DFT results

crystal & symmetry & system & theory & remark & γ$_{surf}$ [J/m2] \\
\hline
tetragonal Ni$_2$CuIn & I$\bar{4}$m2 & (100) surface plane, t$_{film}$ = 9.3 Å & DFT-LDA & doubtful: it includes the strain energy of another functional's geometry & 1.93 \\